Simulation summary

r2SCAN meta-GGA predicts that in-plane migration of the substitutional Cu plus Ni-site vacancy pair along the Σ3 (111)[1-10] symmetric tilt boundary of NiAl with the CsCl structure (remark: not checked against measurements; a lower path may exist) has a migration barrier (along [1-10]) of 2.59 eV, a migration barrier (along [11-2]) of 2.59 eV, a migration barrier in the easiest direction minus the bulk's of -0.23 eV and a migration barrier in the easiest direction minus the bulk's, plus the segregation energy of -0.65 eV.